Computed values

4H-silicon carbide, scandium on the carbon site, polytype 4H, h site, charge q = +1, relaxed off-site into a configuration resembling Sc_i–V_C, free-carrier scattering omitted, defect density 1e20/cm³, directional average; HSE06 (partly with r2SCAN force constants) + T-matrix and Boltzmann transport (remark: the same calculation in r2SCAN missed its lab check on dopants that give free carriers; the defect's scattering is probably a little low; from a small supercell, whose images affect the defect strongly); loss of lattice thermal conductivity (LTC) at 300 K 61 %; additional thermal resistivity at 300 K 3.3 m K/kW
monoclinic gallium oxide, phosphorus on the oxygen site, 3-coordinated O site shared by two Ga tetrahedra, net charge -1, phosphorus shifted off the lattice site, phonon–carrier scattering omitted, N_defect = 1×10^20 cm^-3, orientation-averaged; PBEsol (partly with r2SCAN force constants) + T-matrix and Boltzmann transport (remark: the same calculation in r2SCAN missed its lab check on dopants that give free carriers; the defect's scattering is probably a little low; probably a little high, from the phonon mesh); loss of lattice thermal conductivity (LTC) at 300 K 22 %; additional thermal resistivity at 300 K 17 m K/kW
ZnInGaO4 (R3m), Fe on Ga's site, ordered model, neutral, 5 unpaired electrons, 1e20 defects/cm³, averaged over directions; r2SCAN + T-matrix and Boltzmann transport (remark: this method missed its lab check; leaves out scattering by the defect's spin or reorientation; the real, disordered material conducts heat much less well; probably a little high, from the phonon mesh); loss of lattice thermal conductivity (LTC) at 300 K 0.69 %; additional thermal resistivity at 300 K 0.28 m K/kW
cubic indium oxide, interstitial hydrogen atom, charge state +1, free-carrier scattering neglected, defect concentration 1 × 10²⁰ cm⁻³; r2SCAN + T-matrix and Boltzmann transport (remark: this method missed its lab check on dopants that give free carriers; the defect's scattering is probably a little low); loss of lattice thermal conductivity (LTC) at 300 K 5.0 %; additional thermal resistivity at 300 K 3.9 m K/kW